Computed values

| Formula | Space group | System | Theory | Remark | Result |
|---|---|---|---|---|---|
| MgAg₂TiS₄ | I-4 | Br_{S} center, sublattice concentration 1/16 | GGA-PBEsol | doubtful: the moment doesn't fit the electron count, so bands are partly filled on this k-mesh | calculated width of the largest electronic gap close to E_F 1.187 eV; calculated energy gap between occupied and unoccupied states 0.000 eV |
| BaCuCrAs2 | I-4m2 | - | GGA-PBEsol | - | bulk modulus B_0 63 GPa |
| In₄Al₂P₃As₃ | Pmm2 | S_{P} center (site 2 of 3), sublattice concentration 1/6 | HSE | - | calculated width of the largest electronic gap close to E_F 1.072 eV; calculated energy gap between occupied and unoccupied states 0.000 eV |
| Pt₃Cu₄ | R3m | - | HSE | - | density of states N(E) averaged over approximately E_F ± 0.2 eV 0.323 states/eV per atom |
| W₃Mo₂S₁₀ | Cm | ultrathin sheet, number of layers: 1 | N12 | doubtful: it includes the strain energy of another functional's geometry | formation energy per atom -0.87 eV atom⁻¹ |
| Co3Ni | Pmmn | - | DFT-LDA | - | magnetization M 1.41 μB/atom |
| Zr3Ag5 | P4/mmm | (110) surface, 7.1 Å film | HSE | - | density of states N(E) averaged over approximately E_F ± 0.2 eV 0.458 states/eV per atom |
| Sr₂TaO₄ | I4/mmm | Va_{O}⁰ center (next to 1 Ta), pure-element reservoirs, 35-atom supercell | N12 | doubtful: it includes the strain energy of another functional's geometry | defect formation enthalpy ΔH_f 5.41 eV |
| LaBi₃Fe₄O₁₂ | Pm | Fe_{Bi}⁰ center (site 2 of 3), 40 atoms/cell | r²SCAN | - | calculated width of the largest electronic gap close to E_F 0.269 eV; calculated energy gap between occupied and unoccupied states 0.269 eV |
| Mg3RhZn8 | Cm | - | r²SCAN | - | density of states N(E) averaged over approximately E_F ± 0.4 eV 0.223 states/eV per atom |
| Ca2PtAu | Amm2 | La substituting for Ca (next to 4 Au and 3 Pt), 1 in 12 | GGA-PBEsol | - | ΔE_sub -0.38 eV |
| Mg₅La₄Y | P4/mmm | (110) surface plane, 11.0 Å slab | BLYP | - | work function Φ 2.00 eV |